crystal; space group; case; theory; remark; result
InGaSe2; P42/m, no. 84; -; HSE06; -; heat of formation -0.5 eV per atom
Cr7Se8; C2/m, no. 12; -; r2SCAN; -; "density of states within about 0.4 eV of the Fermi energy 0.408 states/eV per atom; spin polarization around the Fermi energy 52.73 %; maximum local spin moment 3.622 μB"
Fe5Pb2Ge; I4/mmm; -; PBEsol; -; net magnetic moment μ 1.2 μB/atom
C4Te6; P21/c, no. 14; -; PBEsol0; -; theoretical lowest direct bandgap 1.571 eV
Zr3VCN3; P4/mmm; -; PBEsol; not the ground state; heat of formation -1.4 eV per atom
Ba2TaO4; I4/mmm, no. 139; +0.8% uniaxial strain along [001]; MACE-MPA-0 (machine-learned potential); -; "strain energy per atom 0.266 meV atom⁻¹; σ (uniaxial, tension positive) 0.605 GPa"
SnTiBr6; Fm-3m, no. 225; -; LDA; doubtful; electron effective mass m* 1.89 m0
Sc3PtNi2; P4/mmm, no. 123; -; r2SCAN; -; heat of formation -0.8 eV per atom
C10H8N2; P21/c, no. 14; at 4.5 GPa; LDA; -; orientationally averaged effective hole mass (harmonic average) 2.318 m0
BiAs3Se6; P21/m, no. 11; -1.5% biaxial strain in the (001) plane; PBEsol; doubtful: it relaxed to a cell whose proportions differ from the given one's by over 8%; electron effective mass m* 0.15 m0
Fe3SiO; Cmcm, no. 63; -; HSE06; -; heat of formation -0.5 eV per atom
chalcopyrite CuBSe2; I-42d; -4.5% biaxial strain in the (001) plane; HSE06+BSE; -; "optical reflectance for 589 nm light 28.16 %; real part of the complex refractive index at 589 nm 3.261"
TaNbVWTe8; Cm, no. 8; -; r²SCAN+rVV10; -; "distance from vanadium to the closest atom in its first coordination shell 2.733 Å; longest V–neighbour distance in the first coordination sphere 2.741 Å"
MgB2GeO6; R-3; +3% shear strain between [1-100] and [0001]; G0W0+BSE; -; "E_b (lowest direct exciton) 0.868 eV; lowest bright exciton energy 6.924 eV; real part of the complex refractive index at 589 nm with excitonic effects 1.796"
CdZn2Se3; P3m1, no. 156; -; LDA; -; volume 24 Å3/atom
KPtO6I; P312, no. 149; -; PBEsol; -; volume 16 Å3/atom
Cu2BiSbS2H4; Amm2, no. 38; -; AM05; -; density of states within about 0.2 eV of the Fermi energy 0.051 states/eV per atom
Ta2TiSi2C5; P3m1, no. 156; at 5 GPa; r2SCAN; -; density of states within about 0.2 eV of the Fermi energy 0.302 states/eV per atom
Hf2CN; C2/m, no. 12; at 1.5 GPa; PBEsol; -; volume 12 Å3/atom
ScInN2; P3m1, no. 156; -; r2SCAN; -; orientationally averaged effective hole mass (harmonic average) 0.572 m0
Al2Se3; I41md, no. 109; -; mBEEF; -; orientationally averaged effective hole mass (harmonic average) 0.742 m0
Ti2CoNiSi2; R3m, no. 160; +2% biaxial strain in the (0001) plane; r2SCAN; -; "strain energy per atom 7.467 meV atom⁻¹; average in-plane stress (tensile positive) 4.129 GPa"
MoReSe4; P-6m2, no. 187; -; rev-vdW-DF2; -; "density of states within about 0.2 eV of the Fermi energy 0.587 states/eV per atom; spin polarization around the Fermi energy 10.31 %; maximum local spin moment 0.302 μB"
Al5InP2As4; P3m1, no. 156; -; PBEsol; -; orientationally averaged effective hole mass (harmonic average) 0.268 m0